First-principles data

r²SCAN run on Co₂Si₃ (P4̄c2, no. 116) finished: width of the spectral range with hyperbolic behavior = 0.00 eV, CIELAB chroma = 5, CIE L* = 73, a* = 0.00, CIE 1976 colour parameter b* = 5, smallest principal value of ħω_p = 2.85 eV
r²SCAN run on BaAu₃Sn₄ (P4/mmm, no. 123) finished: width of the spectral range with hyperbolic behavior = 0.00 eV, CIELAB chroma = 3, CIE L* = 81.4, a* = 2, CIE 1976 colour parameter b* = 2, smallest principal value of ħω_p = 2.46 eV
r²SCAN run on TaAu₄ (I4/mmm, no. 139) finished: width of the spectral range with hyperbolic behavior = 0.00 eV, CIELAB chroma = 18, CIE L* = 81.4, a* = 3, CIE 1976 colour parameter b* = 17, smallest principal value of ħω_p = 5.50 eV
r²SCAN run on LiMgIn (P6₃/mmc, no. 194) finished: width of the spectral range with hyperbolic behavior = 0.00 eV, CIELAB chroma = 4, CIE L* = 89, a* = -1, CIE 1976 colour parameter b* = 4, smallest principal value of ħω_p = 6.12 eV
r²SCAN run on Fe₁₃Ge₂ (P1̄, no. 2) finished: width of the spectral range with hyperbolic behavior = 0.00 eV, CIELAB chroma = 4, CIE L* = 78, a* = 1, CIE 1976 colour parameter b* = 3, smallest principal value of ħω_p = 3.97 eV
r2SCAN+D4 run on Ta₈Al (R3̄, no. 148) finished: width of the spectral range with hyperbolic behavior = 0.00 eV, CIELAB chroma = 9, CIE L* = 78, a* = 5, CIE 1976 colour parameter b* = 7, smallest principal value of ħω_p = 3.46 eV
r²SCAN run on Ba3Ta4O12 (Im-3m) finished: width of the spectral range with hyperbolic behavior = 0.00 eV, smallest principal value of ħω_p = 3.70 eV, ratio of the second-largest to the largest principal plasma energy = 1, daylight transmittance at a film thickness of 10 nm = 98 %, plasmonic FOM (−Re ε/Im ε) at 633 nm = 0.00, difference in reflectivity between polarization directions at a wavelength of 633 nm = 0 points
r²SCAN run on Nb₂Te (P4/nmm, no. 129) finished: width of the spectral range with hyperbolic behavior = 0.00 eV, CIELAB chroma = 7, CIE L* = 76, a* = 3, CIE 1976 colour parameter b* = 6, smallest principal value of ħω_p = 1.37 eV
r2SCAN+rVV10 run on ZrMnSi (Pnma, no. 62) finished: width of the spectral range with hyperbolic behavior = 0.00 eV, CIELAB chroma = 3, CIE L* = 77, a* = -2, CIE 1976 colour parameter b* = 2, solar absorptance of a flat surface = 47 %
r²SCAN run on Y3Pd6Zn2 (Im-3m) finished: width of the spectral range with hyperbolic behavior = 0.00 eV, CIELAB chroma = 1, CIE L* = 77.5, a* = 0.00, CIE 1976 colour parameter b* = 1, smallest principal value of ħω_p = 2.71 eV
r2SCAN+rVV10 run on Pt2SnBi3 (Pm) finished: width of the spectral range with hyperbolic behavior = 0.00 eV, CIELAB chroma = 2, CIE L* = 82.3, a* = 0.00, CIE 1976 colour parameter b* = -2, smallest principal value of ħω_p = 3.33 eV
r²SCAN run on Na2ZnGe3 (Cm) finished: width of the spectral range with hyperbolic behavior = 0.00 eV, CIELAB chroma = 3, CIE L* = 75, a* = 1, CIE 1976 colour parameter b* = -3, smallest principal value of ħω_p = 1.95 eV
r2SCAN+rVV10 run on Nd₂InGa₂ (P4/mbm, no. 127) finished: width of the spectral range with hyperbolic behavior = 0.00 eV, CIELAB chroma = 3, CIE L* = 78, a* = -3, CIE 1976 colour parameter b* = 0.0, smallest principal value of ħω_p = 2.74 eV
r²SCAN run on Sc4SiS2 (C2/m) finished: width of the spectral range with hyperbolic behavior = 0.00 eV, CIELAB chroma = 8, CIE L* = 73, a* = 3, CIE 1976 colour parameter b* = 8, smallest principal value of ħω_p = 2.07 eV
r²SCAN run on Sr₄Cu₃Si (P6̄m2, no. 187) finished: width of the spectral range with hyperbolic behavior = 0.00 eV, CIELAB chroma = 12, CIE L* = 78, a* = -2, CIE 1976 colour parameter b* = 12, smallest principal value of ħω_p = 2.17 eV
r²SCAN run on HfSe (P-6m2) finished: width of the spectral range with hyperbolic behavior = 0.00 eV, CIELAB chroma = 4, CIE L* = 74, a* = 2, CIE 1976 colour parameter b* = 3, solar absorptance of a flat surface = 53 %
r²SCAN run on Pd5InAl2 (I4/mmm) finished: width of the spectral range with hyperbolic behavior = 0.00 eV, CIELAB chroma = 11.8, CIE L* = 81, a* = 0.00, CIE 1976 colour parameter b* = 12, smallest principal value of ħω_p = 5.75 eV
r²SCAN run on WSi (P4/nmm) finished: width of the spectral range with hyperbolic behavior = 0.00 eV, CIELAB chroma = 2, CIE L* = 78, a* = -1, CIE 1976 colour parameter b* = 2, smallest principal value of ħω_p = 3.40 eV
r²SCAN run on Cu₁₀In₇ (C2/m, no. 12) finished: width of the spectral range with hyperbolic behavior = 0.00 eV, CIELAB chroma = 1, CIE L* = 84.9, a* = 0.00, CIE 1976 colour parameter b* = -1, smallest principal value of ħω_p = 4.62 eV
r²SCAN run on Co₃Al₂B₂ (P2/m, no. 10) finished: width of the spectral range with hyperbolic behavior = 0.00 eV, CIELAB chroma = 2, CIE L* = 72, a* = 1, CIE 1976 colour parameter b* = 2, smallest principal value of ħω_p = 2.39 eV
r²SCAN run on Ta₅Sb₄ (I4/m, no. 87) finished: width of the spectral range with hyperbolic behavior = 0.00 eV, CIELAB chroma = 4, CIE L* = 75.2, a* = 1, CIE 1976 colour parameter b* = 4, smallest principal value of ħω_p = 2.76 eV
r²SCAN run on ThBiSb (P4/nmm, no. 129) finished: width of the spectral range with hyperbolic behavior = 0.00 eV, CIELAB chroma = 7, CIE L* = 72, a* = 3, CIE 1976 colour parameter b* = -6, smallest principal value of ħω_p = 2.64 eV
r2SCAN+rVV10 run on Ba4SnSb (I4mm) finished: width of the spectral range with hyperbolic behavior = 0.00 eV, CIELAB chroma = 6, CIE L* = 64.4, a* = 5, CIE 1976 colour parameter b* = -3, smallest principal value of ħω_p = 0.63 eV
r2SCAN+rVV10 run on CoHf₆N₄ (Cmcm, no. 63) finished: width of the spectral range with hyperbolic behavior = 0.00 eV, CIELAB chroma = 6, CIE L* = 78, a* = 1, CIE 1976 colour parameter b* = 6, smallest principal value of ħω_p = 2.31 eV